Calculated properties

r2SCAN + SOC predicts that electrons in the conduction band of monoclinic Ag$_{2}$CdSnSeS$_{3}$ in Cm, #8 (remark: The undoped crystal's own electrons and holes change the coefficient by 10 μV/K or more up to 10¹⁸ per cm³ at 900 K, and the second set's often at heavier doping and lower temperature too. Those values hang on the gap, and on giving electrons and holes the same relaxation time. r2SCAN usually makes a gap too narrow. HSE06 gives these bands a gap of 1.14 eV) has a thermopower S with 1e+18 carriers/cm³ at 900 K of -234 uV/K, a thermopower S with 1e+19 carriers/cm³ at 900 K of -193 uV/K and a thermopower S with 1e+20 carriers/cm³ at 900 K of -78 uV/K.
HSE06 + SOC gives electrons in the conduction band of ruarsite (RuAsS) a thermopower S with 1e+18 carriers/cm³ at 900 K of -758 uV/K, a thermopower S with 1e+19 carriers/cm³ at 900 K of -564 uV/K, a thermopower S with 1e+20 carriers/cm³ at 900 K of -369 uV/K and a thermopower S with 1e+21 carriers/cm³ at 900 K of -195 uV/K.
HSE06 + SOC gives p-type conduction in monoclinic LiGaBr$_{4}$ in P2$_{1}$/c, #14 a thermopower S with 1e+18 carriers/cm³ at 900 K of 756 uV/K, a thermopower S with 1e+19 carriers/cm³ at 900 K of 557 uV/K, a thermopower S with 1e+20 carriers/cm³ at 900 K of 360 uV/K and a thermopower S with 1e+21 carriers/cm³ at 900 K of 166 uV/K.
r2SCAN + SOC predicts that p-type conduction in hexagonal DyPdSb in P6$_{3}$mc, #186 (remark: The undoped crystal's own electrons and holes change the coefficient by 10 μV/K or more up to 10²⁰ per cm³ at 300 K, up to 10²⁰ at 600 K and up to 10²⁰ at 900 K, and the second set's often at heavier doping and lower temperature too. Those values, of which some even have their sign reversed, hang on the overlap, and on giving electrons and holes the same relaxation time. In the DFT code and without spin-orbit coupling, HSE06 gives these bands no gap) has a thermopower S with 1e+18 carriers/cm³ at 900 K of -4 uV/K, a thermopower S with 1e+19 carriers/cm³ at 900 K of -3 uV/K, a thermopower S with 1e+20 carriers/cm³ at 900 K of 12 uV/K and a thermopower S with 1e+21 carriers/cm³ at 900 K of 50 uV/K.
r2SCAN + SOC predicts that electrons in the conduction band of monoclinic CsCu$_{2}$Sc$_{3}$Te$_{6}$ in C2/m, #12 (remark: The undoped crystal's own electrons and holes change the coefficient by 10 μV/K or more up to 10¹⁹ per cm³ at 300 K, up to 10²⁰ at 600 K and up to 10²⁰ at 900 K, and the second set's often at heavier doping and lower temperature too. Those values, of which some even have their sign reversed, hang on the gap, and on giving electrons and holes the same relaxation time. r2SCAN usually makes a gap too narrow. HSE06 gives these bands a gap of 0.47 eV) has a thermopower S with 1e+18 carriers/cm³ at 900 K of 11 uV/K, a thermopower S with 1e+19 carriers/cm³ at 900 K of -5 uV/K, a thermopower S with 1e+20 carriers/cm³ at 900 K of -135 uV/K and a thermopower S with 1e+21 carriers/cm³ at 900 K of -117 uV/K.
r2SCAN + SOC predicts that holes in Ba6Mg7H26 in Immm has a thermopower S with 1e+18 carriers/cm³ at 900 K of 701 uV/K, a thermopower S with 1e+19 carriers/cm³ at 900 K of 502 uV/K, a thermopower S with 1e+20 carriers/cm³ at 900 K of 303 uV/K and a thermopower S with 1e+21 carriers/cm³ at 900 K of 97 uV/K.
HSE06 + SOC predicts that electrons in the conduction band of cubic BaZrO$_{3}$ has a thermopower S with 1e+18 carriers/cm³ at 900 K of -688 uV/K, a thermopower S with 1e+19 carriers/cm³ at 900 K of -490 uV/K, a thermopower S with 1e+20 carriers/cm³ at 900 K of -296 uV/K and a thermopower S with 1e+21 carriers/cm³ at 900 K of -128 uV/K.
r2SCAN + SOC gives negative charge carriers (e⁻) in CaAgBiF₆ (calcium silver bismuth fluoride) in P4₂nm, tetragonal (remark: The electrons are so heavy that they may hop rather than move in bands, which the calculation assumes) a thermopower S with 1e+18 carriers/cm³ at 900 K of -810 uV/K, a thermopower S with 1e+19 carriers/cm³ at 900 K of -612 uV/K, a thermopower S with 1e+20 carriers/cm³ at 900 K of -413 uV/K and a thermopower S with 1e+21 carriers/cm³ at 900 K of -210 uV/K.
HSE06 + SOC predicts that electrons in CaPdSeO6 in P312 has a thermopower S with 1e+18 carriers/cm³ at 900 K of -824 uV/K, a thermopower S with 1e+19 carriers/cm³ at 900 K of -625 uV/K, a thermopower S with 1e+20 carriers/cm³ at 900 K of -427 uV/K and a thermopower S with 1e+21 carriers/cm³ at 900 K of -229 uV/K.
r2SCAN + SOC predicts that holes in ZrP2O6F2 in P-3m1 has a thermopower S with 1e+18 carriers/cm³ at 900 K of 753 uV/K, a thermopower S with 1e+19 carriers/cm³ at 900 K of 555 uV/K, a thermopower S with 1e+20 carriers/cm³ at 900 K of 356 uV/K and a thermopower S with 1e+21 carriers/cm³ at 900 K of 160 uV/K.
r2SCAN + SOC gives electrons in the conduction band of rhombohedral ScF$_{3}$ in R$\bar{3}$c, #167 a thermopower S with 1e+18 carriers/cm³ at 900 K of -856 uV/K, a thermopower S with 1e+19 carriers/cm³ at 900 K of -657 uV/K, a thermopower S with 1e+20 carriers/cm³ at 900 K of -459 uV/K and a thermopower S with 1e+21 carriers/cm³ at 900 K of -260 uV/K.
HSE06 + SOC gives holes in MgGeF6 in R-3 (remark: The holes are so heavy that they may hop rather than move in bands, which the calculation assumes) a thermopower S with 1e+18 carriers/cm³ at 900 K of 944 uV/K, a thermopower S with 1e+19 carriers/cm³ at 900 K of 746 uV/K, a thermopower S with 1e+20 carriers/cm³ at 900 K of 548 uV/K and a thermopower S with 1e+21 carriers/cm³ at 900 K of 349 uV/K.